An O atom (bonded to 1 In and 2 Ga; 3.19 Å from the defect) at an O vacancy (charge +2; the missing O was bonded to 1 In, 2 Ga and 1 Zn; nearest metals Ga at 2.2 Å, Ga at 2.2 Å, In at 2.3 Å, Zn at 2.7 Å and In at 3.3 Å) in amorphous InGaZnO₄ was studied in DFT (r2SCAN) (remark: such values missed their lab check; a learned potential made the glass), where its ¹⁷O C_Q equals 5.02 MHz and its asymmetry parameter η of the electric field gradient tensor equals 0.20.